Computed values

crystal	system	functional	remark	core-level Al 2p3/2 binding energy (from the vacuum level of the adsorbate-free surface, calibrated to one measured line) [eV]
pristine (0001) facet of α-phase Al₂O₃	surface Al atom (bonded to 3 O, and to N of the adsorbate; 0.6 Å above the adsorbate-free surface's top heavy atom; one of 2 alike) beside reacted SiMe2(NMe2)2 (split into C4H12NSi (on Al and O) and C2H6N (on Al)), coverage 0.73 per nm²	PBEsol ΔSCF on r2SCAN+rVV10 geometries	its lab check passed, but had no case like this; its calibration, in a metal, may not carry over; other products may be lower	77.80